Simulation summary

orthorhombic LaYIr2Zn (Pmmn) (superlattice with 2/2 periodicity) was studied in r²SCAN, where its mean nearest-neighbour (NN) distance of yttrium for a coordination number of 15 equals 3.303 Å.